First-principles data

With PBEsol, we obtain for Pd$_{3}$Au$_{3}$In$_{2}$ (space group Pmmm) (-1.5% uniaxial strain along [001]) an energy difference ΔE with respect to the unstrained lattice of 0.757 meV atom⁻¹ and a tension-positive uniaxial stress of -0.924 GPa.

Calculations on AuGaO$_{2}$ (space group P6$_{3}$/mmc) (on the lattice of AgGaO2) with PBEsol+D3(BJ) yield an average DOS within approximately ±0.2 eV of the Fermi level of 0.097 states/eV per atom.

With PBEsol, we obtain for PbCdTe2 (space group R3m) (remark: without LO-TO splitting) an ω$_{max}$(Γ) of 142 cm^-1.

With LDA, we obtain for Mg8Te3Se5 (space group Cm) an average electron effective mass of 0.18 m_0.

Calculations on BaMnS2O8 (space group R-3) with PBEsol yield a formation enthalpy of -1.94 eV per atom.

With r2SCAN, we obtain for Ag$_{4}$TeO$_{5}$ (space group I4) a volume of 13.7 Å3/atom.

Calculations on Co$_{5}$Cu$_{3}$ (space group R$\bar{3}$m) (+1.5% biaxial strain in the (0001) plane) with PBEsol yield a cell parameter a of 5.018 angstrom, a unit-cell edge length c of 12.07 angstrom, a crystallographic density D$_{x}$ of 9.185 g/cm3, an average nearest-neighbour interatomic distance of 2.479 angstrom, a minimum first-shell coordination distance d$_{min}$ of Co of 2.479 angstrom and a first-shell Co bond distance (max.) of 2.509 angstrom.

With v2-sregTM, we obtain for Sr$_{2}$ZnF$_{6}$ (space group I4/mmm) a hole conductivity effective mass (directional harmonic mean) of 1.228 m_0.

With r2SCAN, we obtain for Hf7TiC2N2 (space group Pmm2) an average DOS within approximately ±0.4 eV of the Fermi level of 0.446 states/eV per atom.

Calculations on Ru$_{5}$Rh (space group C2/m) (-1.2% biaxial strain in the (001) plane) with PBEsol yield an average DOS within approximately ±0.4 eV of the Fermi level of 0.845 states/eV per atom, an energy difference ΔE with respect to the unstrained lattice of 8.043 meV atom⁻¹ and an average of the two in-plane principal stresses (tension taken as positive) of -8.309 GPa.

With GW (G₀W₀@r2SCAN), we obtain for Sn2BiNbO6 (space group R3) (+1.5% uniaxial strain along [11-20]) a calculated direct gap E$_{g}$,dir of 3.764 eV.

Calculations on Ca4Sn3O10 (space group I4/mmm) with SevenNet-0 (machine-learned potential) yield a formation enthalpy of -2.23 eV per atom.